[PBEsol] Ni2LuGe2 in No. 139: formation energy = -0.69 eV per atom
[BLYP] AlPtNi in No. 107: average volume per atom = 14.0 Å³/atom
[HSE06@PBE] Na3OCl in Pm-3m, +1.5% biaxial strain in the (001) plane, other dimensions held: computed band gap = 3.62 eV
[PBEsol] β-cristobalite-type GeO2 in I-42d (remark: doubtful): mean nearest-neighbour distance = 1.754 Å, unit-cell edge length a = 5.078 Å, average distance from the Ge site to its 4 nearest neighbors = 1.754 Å